DFT results

mTASK run on LiTaIrAl intermetallic in F-43m, Va_{Ir}^{0}, 32-atom supercell finished: net magnetic moment of the simulation cell (spin only) = 1 μ_B, max. atomic spin moment ms = 0.148 μ_B
PBEsol run on ordered Mg0.2Cd0.8Te in R3m, Sb_{Te} (site 4 of 5), substituted fraction x = 1/20 (remark: doubtful: the moment doesn't fit the electron count, so bands are partly filled on this k-mesh) finished: net magnetic moment of the simulation cell (spin only) = 0.555 μ_B, max. atomic spin moment ms = 0.126 μ_B
r2SCAN run on MgSiO3 post-perovskite in Cmcm, Co substituting for Mg, 1 in 6 finished: net magnetic moment of the simulation cell (spin only) = 2.999 μ_B, max. atomic spin moment ms = 2.648 μ_B
rMS-RPBEl run on Na2MnSnSe4 in P-4, neutral Na vacancy (site 1 of 2), 32-atom cell finished: net magnetic moment of the simulation cell (spin only) = 1 μ_B, max. atomic spin moment ms = 4.381 μ_B
r²SCAN+D3(BJ) run on ordered In0.25Ga0.75Se0.875S0.125 in P3m1, As_{Se} (site 3 of 7), substituted fraction x = 1/21 (remark: doubtful) finished: net magnetic moment of the simulation cell (spin only) = 0.125 μ_B, max. atomic spin moment ms = 0.035 μ_B
PBEsol run on KFeSSe in P2, Va_{Fe}^{0} (site 1 of 2), 32-atom supercell (remark: doubtful: it relaxed to a cell whose proportions differ from the given one's by over 8%) finished: net magnetic moment of the simulation cell (spin only) = 2 μ_B, max. atomic spin moment ms = 2.572 μ_B
vdW-DF-cx run on MgVO3 in Cmcm, C substituting for O (4-fold site), 1 in 18 finished: net magnetic moment of the simulation cell (spin only) = 3.999 μ_B, max. atomic spin moment ms = 0.974 μ_B
TASK run on SiO2 in C2/c, vanadium on the Si site (site 1 of 2), x_V = 16.7% finished: net magnetic moment of the simulation cell (spin only) = 1 μ_B, max. atomic spin moment ms = 1.006 μ_B
TASK run on francium sodium iron chloride (Fr2NaFeCl6) in Fm-3m, O_{i}^{0}, 30-atom supercell finished: net magnetic moment of the simulation cell (spin only) = 17 μ_B, max. atomic spin moment ms = 4.146 μ_B
r2SCAN run on bismuth cobalt fluoride (BiCo2F9) in P321, Cl_{F} (next to 1 Co), substituted fraction x = 1/27 (remark: not the ground state) finished: net magnetic moment of the simulation cell (spin only) = 24 μ_B, max. atomic spin moment ms = 3.189 μ_B
r²SCAN+D3(BJ) run on YHBrI in P6_3mc, S_{Br}, substituted fraction x = 1/8 (remark: doubtful: the moment doesn't fit the electron count, so bands are partly filled on this k-mesh) finished: net magnetic moment of the simulation cell (spin only) = 0.889 μ_B, max. atomic spin moment ms = 0.235 μ_B
r²SCAN+D3(BJ)-ATM run on barium niobium oxide (Ba2Nb2O7) in P2_1, Na_{Ba} (12-fold site), substituted fraction x = 1/8 (remark: doubtful) finished: net magnetic moment of the simulation cell (spin only) = 0.333 μ_B, max. atomic spin moment ms = 0.114 μ_B
PBEsol run on Bi2Ge3O9 in P6_3/m, B_{Ge}, substituted fraction x = 1/6 finished: net magnetic moment of the simulation cell (spin only) = 0.987 μ_B, max. atomic spin moment ms = 0.273 μ_B
PBEsol run on ScSbO4 in I4_1md, Ge_{Sb}, substituted fraction x = 1/4 finished: net magnetic moment of the simulation cell (spin only) = 0.924 μ_B, max. atomic spin moment ms = 0.171 μ_B
r2SCAN run on TiS2I2, V substituting for Ti in a sheet, 1 in 8 finished: net magnetic moment of the simulation cell (spin only) = 1 μ_B, max. atomic spin moment ms = 1.226 μ_B
r²SCAN+D3(BJ)-ATM run on magnesium lanthanum zirconium oxide (MgLa2ZrO6) in P2_1/c, Sr_{La}, substituted fraction x = 1/8 finished: net magnetic moment of the simulation cell (spin only) = 0.966 μ_B, max. atomic spin moment ms = 0.061 μ_B
LDA run on KInCl3 in R-3, Pb substituting for In (site 2 of 2), 25% Pb (remark: doubtful: the moment doesn't fit the electron count, so bands are partly filled on this k-mesh) finished: net magnetic moment of the simulation cell (spin only) = 0.659 μ_B, max. atomic spin moment ms = 0.150 μ_B
PBEsol run on MgCdIn4O8 in C2/m, neutral In vacancy (4-fold site), 28-atom cell finished: net magnetic moment of the simulation cell (spin only) = 3 μ_B, max. atomic spin moment ms = 0.638 μ_B
PBEsol run on BaCaRu2O8 in P-1, Cl substituting for O (4-fold site), 1 in 24 finished: net magnetic moment of the simulation cell (spin only) = 11 μ_B, max. atomic spin moment ms = 0.856 μ_B
DD-PBE0 run on PbCd3Se2Te2 in Cm, As_{Te} (next to 4 Cd), substituted fraction x = 1/8 (remark: doubtful) finished: net magnetic moment of the simulation cell (spin only) = 0.000 μ_B, max. atomic spin moment ms = 0.000 μ_B
LDA run on gallium sulfide (GaS) in R-3m, Ge_{Ga}, substituted fraction x = 1/14 (remark: doubtful: the moment doesn't fit the electron count, so bands are partly filled on this k-mesh) finished: net magnetic moment of the simulation cell (spin only) = 0.697 μ_B, max. atomic spin moment ms = 0.084 μ_B
r2SCAN run on Gd2Zr2O7 pyrochlore, Cl_{O} (next to 4 Gd), substituted fraction x = 1/28 finished: net magnetic moment of the simulation cell (spin only) = 55 μ_B, max. atomic spin moment ms = 6.913 μ_B
optB88-vdW run on NiCuC4N4, neutral C vacancy in a sheet, 20-atom cell finished: net magnetic moment of the simulation cell (spin only) = 2 μ_B, max. atomic spin moment ms = 0.609 μ_B
PBEsol run on Cu2CdSiS4 in Pmn21, Bi substituting for S (site 1 of 3), 1 in 16 (remark: doubtful: the moment doesn't fit the electron count, so bands are partly filled on this k-mesh) finished: net magnetic moment of the simulation cell (spin only) = 0.805 μ_B, max. atomic spin moment ms = 0.136 μ_B
r2SCAN run on CdS in R3m, neutral Cd vacancy (site 2 of 3), 24-atom cell finished: net magnetic moment of the simulation cell (spin only) = 1.91 μ_B, max. atomic spin moment ms = 0.380 μ_B
r2SCAN run on delafossite CuGaO2 in R-3m, Mn_{Cu}, x_Mn = 7.69% finished: net magnetic moment of the simulation cell (spin only) = 4.074 μ_B, max. atomic spin moment ms = 3.643 μ_B
PBEsol run on H2CuSeO5 in P-1, S_{O} (site 5 of 5), substituted fraction x = 1/20 finished: net magnetic moment of the simulation cell (spin only) = 4 μ_B, max. atomic spin moment ms = 0.649 μ_B
r²SCAN+D3(BJ) run on 8H-ZnS in P63mc, I substituting for S (site 4 of 4), 12.5% I finished: net magnetic moment of the simulation cell (spin only) = 0.916 μ_B, max. atomic spin moment ms = 0.228 μ_B
r²SCAN+rVV10 run on BaLaF5 in C2/c, neutral La-on-Ba antisite, 28-atom cell finished: net magnetic moment of the simulation cell (spin only) = 1 μ_B, max. atomic spin moment ms = 0.234 μ_B
PBEsol run on NiWO4 in P2/c, P substituting for Ni, 1 in 4 (remark: not the ground state) finished: net magnetic moment of the simulation cell (spin only) = 5 μ_B, max. atomic spin moment ms = 1.425 μ_B
r²SCAN+rVV10 run on Rb2FeSe2O6 in R-3m, neutral O interstitial, 44-atom cell finished: net magnetic moment of the simulation cell (spin only) = 18 μ_B, max. atomic spin moment ms = 3.773 μ_B
MS-B86bl run on Ba2CuGe2O7 in P-42_1m, P_{O} (next to 2 Ge), substituted fraction x = 1/28 finished: net magnetic moment of the simulation cell (spin only) = 5 μ_B, max. atomic spin moment ms = 0.673 μ_B